Formula  Symmetry  Case  Method  Remark  Result
rearranged form of bare β-Si3N4(0001)  -  one impact of a neutral 50 eV Ar atom, incident along the normal, aimed at a point 0.1 Å from the middle of the widest gap between the top atoms, on a line that passes 0.24 Å from N 1.7 Å below the top and 1.54 Å from Si 1.9 Å below the top, slab at 0 K, depths below the host's highest atom, negative above it  r2SCAN molecular dynamics  one trajectory, not a mean  potential energy change ΔV at 0.8 fs along the trajectory -0.02 eV; potential energy change ΔV at 5 fs along the trajectory 0.29 eV; potential energy change ΔV at 9.2 fs along the trajectory 2.67 eV; potential energy change ΔV at 13.7 fs along the trajectory 12.54 eV; potential energy change ΔV at 19.3 fs along the trajectory 19.20 eV; potential energy change ΔV at 27.8 fs along the trajectory 21.68 eV
reaction SiH₂I₂* → SiH₂I* + I* on Si-terminated Mo₃Si(110) precovered with 3.0 CO per nm²  -  in-plane cell area 1.35 nm²  harmonic transition-state theory on rev-vdW-DF2  this method missed its lab check on clean surfaces' barriers  log10(sr) at 300 °C, with sr the reactive sticking coefficient without blocking by the layer 0.0
nitrided SiO2 on Si(001)  -  added N atom (bonded to 3 Si at 1.83 to 1.85 Å; 1.8 Å into the Si from the interface) at a Si dangling bond (backed by three Si) with N in place of the Si (charge 0; 1.8 Å into the Si from the interface) in a stack  r2SCAN ΔSCF on HSE06 geometries  atoms' shifts narrowly missed their lab check; one small model of the interface  N 1s BE (vs. Si VBM, calibrated to one measured peak) 397.38 eV
hydroxylated α-Al2O3(0001), with 15.3 bridging OH per nm²  -  reaction O-H* + BF3 → O-BF2* + HF (first ligand exchange), 1.37 nm² cell  r2SCAN+rVV10  -  change in slab dipole per cell along the outward normal from before to after the step, once any volatile product has left -0.34 e Å
bare zinc-blende ZnS(110)  -  C atom (bonded to 2 H, O and C) of intact adsorbed EtOH, coverage 0.82 per nm²  PBEsol ΔSCF on r2SCAN+rVV10 geometries  not checked against measurements  ΔEB(C 1s) relative to gas-phase ethanol (C bonded to 2 H, O and C) -0.41 eV
amorphous In-Ga-Zn oxide (In:Ga:Zn = 10:1:1)  -  O atom (bonded to 3 In; 3.00 Å from the defect) at interstitial H (charge -1; as a hydroxyl; nearest metals In at 2.7 Å, In at 2.8 Å, Zn at 2.9 Å, In at 3.2 Å and In at 3.3 Å)  HSE06 on r2SCAN geometries  such values missed their lab check; a learned potential made the glass; it may ionize in a larger cell; metals trap two of the electrons, and in HSE06 such forms are almost never as stable as charge +1  ¹⁷O QCC (C_Q) 4.28 MHz
the reaction CO2* → CO* + O* on Rh(111) precovered with 9.9 O per nm²  -  1.01 nm² cell  optB88-vdW//rev-vdW-DF2  not checked against measurements; the layer rearranges into a higher form than its reference, and a lower one may exist; the search may have missed a lower arrangement of the layer  reaction energy relative to isolated adsorbed species, without coadsorbate interactions 1.28 eV
surface reaction NiCl₂_ads + H_ads → NiCl_ads + HCl_ads on Al-terminated NiAl(100)  -  -  optB88-vdW//rev-vdW-DF2  the same calculation in rev-vdW-DF2 missed its lab check; freeing the products takes more than this barrier; only an estimate, as no saddle converged; a reactant or product has no intact minimum  activation barrier from reactants adsorbed at infinite separation 2.19 eV
V_Si near the polar-face nitrided SiO₂–4H-SiC interface  -  3.8 Å into the 4H-SiC from interface 2, the C face, (000-1), of 4H-SiC against nitrided SiO2, at a site bonded to 4 C  HSE06  one site in one model; one charge is only metastable; this method missed its lab check  vertical (-3 → -4) level relative to the valence band maximum of 4H-SiC 3.94 eV; reorganization energy in the final charge state, q = -3 → -4 0.51 eV; vertical (-4 → -3) level relative to the valence band maximum of 4H-SiC 2.97 eV; reorganization energy in the final charge state, q = -4 → -3 0.45 eV; configuration coordinate displacement ΔQ for the -3/-4 transition 1.0 amu^½ Å
hydroxylated wurtzite ZnO(0001) (5.6 bridging OH/nm²)  -  surface O atom (bonded to H and Zn; accepting an H bond from O; 0.7 Å above the adsorbate-free surface's top heavy atom) beside reacted H2O2 (split into HO2 (on Zn) and H (on O)), coverage = 0.92/nm2  r2SCAN+rVV10  the slab has an unscreened polarization field; other products may be lower  bond distance R(O–H) 0.96 Å; bond distance R(O–Zn) 1.93 Å; H···acceptor distance of the hydrogen bond accepted from O 1.43 Å
rock-salt lead selenide  -  Mo at an interstitial site (Moᵢ)  DD-RSH-CAM  a lower state may be missing; spin-orbit coupling matters here, and is left out; less sure for a partly filled d or f shell; a charge may not be stable; this method missed its lab check  transition level ε(4+/3+) measured from the VBM 0.05 eV; transition level ε(4+/3+) measured down from the CBM 0.49 eV
amorphous mixed oxide of indium, gallium and zinc in the atomic proportions 1:1:2  -  Zn atom (neighbours O at 1.90, 1.99, 2.04 and 2.04 Å; nearest metal Ga at 2.62 Å; 2.44 Å from the defect) at interstitial H (charge +1; as a hydroxyl; nearest metals Zn at 2.4 Å, Zn at 2.6 Å, Zn at 2.8 Å, Ga at 2.9 Å and In at 3.0 Å)  r²SCAN  not checked against measurements; a learned potential made the glass; includes a lasting rearrangement of the glass; without the cell's charged background, about 0.2 eV higher per unit of positive charge; with the core hole its sign may differ  initial-state ΔBE(Zn 1s) vs. the Zn mean in the defect-free film 0.43 eV; change in the atom's initial-state Zn 1s binding energy on introducing the defect 0.50 eV
In₂O₃ in the amorphous phase  -  In atom (bonded to 7 O; to 6 O without the defect; 2.87 Å from the defect) at interstitial H (charge -1; as a hydroxyl; nearest metals In at 2.5 Å, In at 2.7 Å, In at 2.9 Å, In at 2.9 Å and In at 3.1 Å)  r²SCAN  such values missed their lab check, which had only other elements; a learned potential made the glass; the structure isn't a minimum in HSE06; it may ionize in a larger cell; metals trap two of the electrons, and in HSE06 such forms are almost never as stable as charge +1  ¹¹⁵In NMR quadrupolar coupling parameter C_Q -193 MHz; asymmetry parameter of the nuclear quadrupole interaction 0.56
bare Mo(110) surface  -  band of the C-H stretch of CH bonded to two C, Mo and Pt (mixed with the C-H stretch of CH bonded to two C and three Mo; one mode per cell) at the reacting site after the step Pt(MeCp)Me3 → Pt(MeCp)Me2* + Me*, in-plane cell area of 1.1 nm²  rev-vdW-DF2  not checked against measurements; other bonds also changed, which the equation doesn't show; the product may have lower forms  infrared intensity I⊥ (per cell, field perpendicular to the surface plane) 0.4 km/mol
TaB₂ (tantalum diboride)  P6/mmm  vacancy-mediated migration of Rh, replacing tantalum, with a tantalum-site vacancy as its partner  r²SCAN  this method missed its lab check; the ideal crystal is unstable in this method  Ea for diffusion at constant cv 4.71 eV
CH3 adsorbed on Ru(0001) precovered with 1.3 dmbd per nm²  -  1.59 nm² cell, dmbd: 2,3-dimethylbutadiene  rev-vdW-DF2  this method missed its lab check on clean surfaces  adsorption energy E_ads (negative = bound) -2.34 eV
amorphous HfO₂ with an unpassivated surface  -  etch step COF2(g) → COF (on 1 Hf and 1 O) + F (on 2 Hf), with the surface's O-Hf formed, and Hf-O and O-Hf parted (COF2 breaking its C-F bond), surface area of 1.19 nm² per cell  RPBE//r2SCAN+rVV10  not checked against measurements; one patch of a glass that a learned potential made  adsorption energy of the unreacted molecule (negative = exothermic) -0.08 eV; reaction energy ΔEr from the isolated reactants to the product -1.87 eV
rutile GeO2  P42/mnm  Ir on Ge's site, charge 0, spin 1/2, about D2h symmetry, nucleus: O with 3 Ge at 1.86 to 1.92 Å, 3.47 Å from the atom with the most spin, mean of 4 alike  PBEsol on HSE06 geometries  -  isotropic part of the ¹⁷O hyperfine tensor 0.98 MHz; ¹⁷O dipolar hyperfine coupling T (A∥ = a_iso + 2T) 0.33 MHz; ¹⁷O quadrupole coupling constant 7.74 MHz; site spin magnetisation (Voronoi-cell integration) 0.002 electrons
α-cristobalite SiO₂(101) at a surface chlorine coverage of 4.9 nm⁻²  -  C atom (in C2H6Al; bonded to 3 H and Al; one of 2 alike) of reacted AlMe3 (split into C2H6AlCl (with Cl from the slab, with no bond to the surface) and CH3 (on Si)), coverage = 0.61/nm2  r2SCAN on r2SCAN+rVV10 geometries  other products may be lower  Bader atomic charge q(C) in the electronic ground state -0.75 e; final-state Bader charge of C, including the core-hole charge -1.38 e; ΔN_Bader of the adsorbate (core-hole state minus ground state, overestimates charge transfer) 0.11
tetragonal SrTiO3  I4/mcm  Au on Ti's site, charge -2, spin 1/2, about C1 symmetry, nucleus: O with 1 Ti at 1.84 Å, 1 Au at 2.10 Å and 4 Sr at 2.59 to 2.97 Å, 2.1 Å from the atom with the most spin, mean of 4 alike  r2SCAN on HSE06 geometries  this charge is never the stable one; some of the distortion may be the host's own  ¹⁷O quadrupole coupling constant -3.81 MHz; site spin magnetisation (Voronoi-cell integration) 0.090 electrons
Si₂H₆ at the mono-Cl-terminated Si(111) surface, one Cl per topmost Si  -  intact molecule, surface coverage 0.87 nm^-2  RPBE-D3//r2SCAN+rVV10  not checked against measurements; at best metastable, as a reacted form is lower in r2SCAN+rVV10  adsorption energy (negative if bound) -0.21 eV
isolated Al adatom on Ag(111) under 1.5% biaxial compressive strain  -  -  r2SCAN+rVV10  not checked against measurements  activation energy for adatom hopping along the easiest direction 0.062 eV
amorphous mixed oxide of indium, gallium and zinc in the atomic proportions 2:1:3  -  Zn atom (bonded to 4 O; 2.80 Å from the defect) at interstitial H (charge -1; as H on metal; nearest metals Zn at 1.6 Å, Zn at 1.7 Å, Zn at 2.8 Å, Zn at 2.8 Å and Ga at 3.0 Å)  HSE06 on r2SCAN geometries  such values missed their lab check; a learned potential made the glass; usually not the lowest form at this charge  ⁶⁷Zn C_Q 24.3 MHz
a-InZnO (In:Zn = 1:3)  -  O atom (bonded to 1 In and 3 Zn; 3.86 Å from the defect) at an O vacancy holding one H (charge +1; as H on metal; the missing O was bonded to 3 In and 1 Zn; nearest metals In at 2.0 Å, In at 2.3 Å, Zn at 2.6 Å, In at 2.7 Å and In at 3.6 Å)  HSE06 on r2SCAN geometries  such values missed their lab check; a learned potential made the glass  ¹⁷O QCC (C_Q) 2.48 MHz